Calculated properties

PBEsol + dilute-defect thermodynamics run on Zr2Si (No. 140), Si-rich by 0.2 at.% (remark: the same calculation in r2SCAN missed its lab check on diffusion in compounds) finished: effective activation energy at 300 °C of diffusion by the Zr vacancy, formation plus migration (in the basal plane) = 4.71 eV
PBEsol + dilute-defect thermodynamics run on ZrSi2 (Cmcm), 0.2 at.% excess Si (remark: the same calculation in r2SCAN missed its lab check on diffusion in compounds; a lower path may exist) finished: effective activation energy at 300 °C of diffusion by the Zr vacancy, formation plus migration (along c) = 5.36 eV, effective activation energy at 300 °C of diffusion by the divacancy, formation plus migration (along c) = 4.31 eV, effective activation energy at 300 °C of diffusion by the Zr interstitial, formation plus migration (along c) = 7.97 eV
r²SCAN + dilute-defect thermodynamics run on Al3Zr4 (No. 191), Zr-rich by 0.2 at.% (remark: this method missed its lab check on diffusion in compounds) finished: effective activation energy at 300 °C of diffusion by the Zr vacancy, formation plus migration (along c) = 3.32 eV
RPBE + dilute-defect thermodynamics run on ZrSi (Cmcm), 0.2 at.% excess Si (remark: the same calculation in r2SCAN missed its lab check on diffusion in compounds; a lower path may exist) finished: effective activation energy at 300 °C of diffusion by the Zr vacancy, formation plus migration (along a) = 3.83 eV, effective activation energy at 300 °C of diffusion by the Si antisite-vacancy pair, formation plus migration (along a) = 3.06 eV, effective activation energy at 300 °C of diffusion by the Zr interstitial, formation plus migration (along a) = 10.58 eV